Calculated properties

We ran non-spin-polarized r²SCAN+rVV10//rev-vdW-DF2 in VASP on the reaction CH2* → CH* + H* on ε-TaN(10-11) (remark: the same calculation in rev-vdW-DF2 missed its lab check; these minima needn't be the lowest) and found that its E_a (forward, from the last local minimum before the TS) is 0.369 eV and its reverse activation energy relative to the adjacent product-side local minimum is 0.376 eV.

We ran r²SCAN + transition-state theory with r²SCAN vibrations on trigonal Cu2Al3 (space group #164) (Cu-rich by 0.2 at.%) (remark: this method missed its lab check on diffusion in compounds; a lower path may exist) and found that its E_a(D_f.u., ∥ c, 300 °C) for net transport of whole formula units, non-tracer is 1.52 eV, its log10 of the mass-transport (not tracer) diffusion coefficient of whole formula units in cm²/s at 100 °C along the c axis is -21.5, its log10 of the mass-transport (not tracer) diffusion coefficient of whole formula units in cm²/s at 300 °C along the c axis is -14.7, its log10 of the mass-transport (not tracer) diffusion coefficient of whole formula units in cm²/s at 400 °C along the c axis is -12.8, its frequency factor D_0 for net mass transport of complete formula units along [001], not tracer diffusion is 0.04 cm²/s and its activation volume of the effective mass-transport diffusion coefficient of complete formula units, non-tracer, ∥ c is 1.12 atomic volumes.

We ran ωB97M(2)//PBE0-D3(BJ) on the gas-phase reaction InMe2(SiMe3) → InMe2 + SiMe3 (remark: not checked against measurements) and found that its bond dissociation enthalpy at 298 K is 259.7 kJ mol⁻¹.

We ran HSE06 on the As–vacancy complex (As_N–V_N) in GaN (in the energetically most favorable arrangement on its migration route) (remark: a rival form or path lies close; not checked against measurements) and found that its min eig(P_ij), elastic dipole tensor, q = +1, E_F − E_VBM = 0 (positive for expansion) is 15.8 eV, its median eigenvalue of P_ij for q = +1 and E_F = E_v (positive = lattice expansion) is 21.7 eV and its P_max(q = +1, E_F = E_VBM), largest eigenvalue of the elastic dipole tensor (positive = expansion) is 22.6 eV.

We ran CCSD(T)//PBE0-D3(BJ) on the gas-phase reaction BCl2(OtBu) → BCl(OtBu) + Cl (remark: not checked against measurements) and found that its bond dissociation enthalpy at 298 K is 487.6 kJ mol⁻¹.

We ran ωB97M-V/SMD//B3LYP-D4 with no outer waters on the [Ga(C2H2O2S)(H2O)4]⁺ cation in water (octahedral, singlet, ligand bound by 1 carboxyl O and 1 thiol S; ligand, in any protonation state: thioglycolate) and found that its IAO partial charge of Ga is 1.13 e, its intrinsic atomic orbital charge on the thioglycolate ligand is -1.02 e, its mean IAO partial charge on the H₂O ligands is 0.22 e and its partial charge on the most positive H atom from intrinsic atomic orbital analysis is 0.449 e.

When an O vacancy near the interface of amorphous HfO2 on amorphous InGaZnO4 (6.5 Å into the amorphous InGaZnO4 from interface 2, at a site bonded to 1 Ga + 1 In + 1 Zn) is calculated with HSE06 (remark: one site in one model; this method missed its lab check), the isotropic Ga-69 hyperfine coupling constant of the atom with the largest spin density, charge state +1 is 2603.9 MHz.

When the gas-phase ion-pair formation e⁻ + MeOH → CH3⁺ + OH⁻ + e⁻ (parent molecule: methanol) is calculated with CCSD(T)//ωB97X-D3(BJ) (remark: not checked against measurements), the thermodynamic energy threshold E_thr at 0 K is 11.89 eV.